With r2SCAN+rVV10, we obtain for the (110) surface of rutile HfO2 (P42/mnm) (3.5 Å film) a surface energy σ of 2.45 J/m².
Calculations on the (100) surface of CaMnO3 (Pnma) (10.7 Å film) with r2SCAN (remark: not the ground state; doubtful: it includes the strain energy of another functional's geometry) yield a surface energy σ of 1.27 J/m².
With PBE, we obtain for the (111) surface of Rh2P (Fm-3m) (19.0 Å film) (remark: doubtful: it includes the strain energy of another functional's geometry) a surface energy σ of 1.48 J/m².
Calculations on the (10-10) face of Au$_{3}$In$_{2}$Ga$_{4}$ (P-3m1) (7.7 Å film) with PBEsol yield a surface energy σ of 0.91 J/m².
With revPBE+D3, we obtain for the (110) face of AlSb (13.1 Å film) (remark: doubtful: it includes the strain energy of another functional's geometry) a surface energy σ of 0.74 J/m².
Calculations on the (001) surface of In (I4/mmm) (6.8 Å film) with LDA (remark: doubtful: it includes the strain energy of another functional's geometry) yield a surface energy σ of 0.57 J/m². Measurements on In (I4/mmm) find a mean surface energy of 0.63 J/m² (generally measured just below the melting point).
Calculations on the (010) face of Ge$_{2}$Sb$_{2}$Te$_{5}$ (Cm) (12.0 Å film) with MACE-MPA-0 (machine-learned potential) yield a surface energy σ of 0.07 J/m².
With PET-OMat-S (machine-learned potential), we obtain for the (010) face of Hf$_{2}$Ti$_{7}$ (Amm2) (13.6 Å film) a surface energy σ of 1.81 J/m².
With PBEsol, we obtain for the (110) face of Ni$_{3}$Al$_{4}$ (C2/m) (7.2 Å film) a surface energy σ of 1.69 J/m².
Calculations on the (001) face of Na$_{4}$SnS$_{4}$ (P-42$_{1}$c) (13.9 Å film) with PBEsol yield a surface energy σ of 0.39 J/m².
With PET-MAD-S 1.6 (machine-learned potential), we obtain for the (010) face of HfTiN (Cmmm) (11.2 Å film) a surface energy σ of 2.72 J/m².
With MACE-MPA-0 (machine-learned potential), we obtain for the (10-10) face of Hf$_{2}$CO (R-3m) (3.8 Å film) a surface energy σ of 2.12 J/m².
With PBEsol, we obtain for the (11-20) face of CdHgTe$_{2}$ (R3m) (4.7 Å film) (remark: doubtful: it includes the strain energy of another functional's geometry) a surface energy σ of 0.19 J/m².
Calculations on the (010) face of InGa$_{5}$As$_{6}$ (Cm) (12.4 Å film) with PBE yield a surface energy σ of 0.55 J/m².
With PET-OMAD-S (machine-learned potential), we obtain for the (001) surface of W2Mo (Fmmm) (6.7 Å film) a surface energy σ of 3.52 J/m².
With PBE, we obtain for the (010) surface of GaAl3 (C2/m) (8.8 Å film) a surface energy σ of 0.84 J/m².
With SCAN, we obtain for the (11-20) face of Al$_{2}$O$_{3}$ (R3m) (4.5 Å film) (remark: doubtful: it includes the strain energy of another functional's geometry) a surface energy σ of 1.73 J/m². In experiments on Al2O3 (phase not stated), the mean surface energy is 0.905 J/m² (face).
With PBEsol, we obtain for the (110) face of RbKBrI (P4/mmm) (14.1 Å film) (remark: doubtful: it includes the strain energy of another functional's geometry) a surface energy σ of 0.10 J/m².
Calculations on the (110) face of Ti$_{2}$GaAl (P4/mmm) (8.0 Å film) with PET-OMat-S (machine-learned potential) yield a surface energy σ of 1.48 J/m².
With MACE-MPA-0 (machine-learned potential), we obtain for the (100) face of CuV$_{2}$O$_{6}$ (P-1) (10.4 Å film) a surface energy σ of 0.34 J/m².
With MACE-MPA-0 (machine-learned potential), we obtain for the (100) face of SrBiO$_{2}$I (Cmcm) (8.8 Å film) a surface energy σ of 0.87 J/m².
With PBEsol, we obtain for the (010) face of monoclinic Cu$_{2}$SnS$_{3}$ (17.1 Å film) a surface energy σ of 0.51 J/m².
Calculations on the (110) face of bcc Au (4.7 Å film) with MACE-MPA-0 (machine-learned potential) yield a surface energy σ of 0.76 J/m². In the lab, Au (fcc, Fm-3m) shows a mean surface energy of 1.4 J/m² (solid surface tension).
With PBE, we obtain for the (11-20) face of LaY (R3m) (7.4 Å film) a surface energy σ of 0.90 J/m².
Calculations on the (001) face of GaHg (P2$_{1}$3) (8.6 Å film) with PET-MAD-S 1.6 (machine-learned potential) yield a surface energy σ of 0.05 J/m².
With MACE-MPA-0 (machine-learned potential), we obtain for the (001) face of WMo$_{2}$Si$_{6}$ (C222) (13.2 Å film) a surface energy σ of 2.03 J/m².
With PBE, we obtain for the (111) face of Cu (6.2 Å film) a surface energy σ of 1.34 J/m². When Cu (Fm-3m) is measured, the mean surface energy is 1.65 J/m² (solid-vapour).
Calculations on the (100) surface of Ga2AsCl (Pmn21) (4.0 Å film) with LDA (remark: doubtful: it includes the strain energy of another functional's geometry) yield a surface energy σ of 0.38 J/m².
Calculations on the (001) face of OsGa$_{3}$ (P4$_{2}$/mnm) (6.7 Å film) with SevenNet-l3i5 (machine-learned potential) yield a surface energy σ of 0.99 J/m².
With PET-MAD-S 1.6 (machine-learned potential), we obtain for the (110) face of AlAs (8.1 Å film) a surface energy σ of 0.84 J/m².
Calculations on the (100) face of TiWO$_{5}$ (Pmn2$_{1}$) (7.6 Å film) with PBE yield a surface energy σ of 0.43 J/m².
Calculations on the (11-20) face of Ge$_{6}$SiC (P3m1) (9.5 Å film) with r2SCAN (remark: doubtful: it includes the strain energy of another functional's geometry) yield a surface energy σ of 0.83 J/m².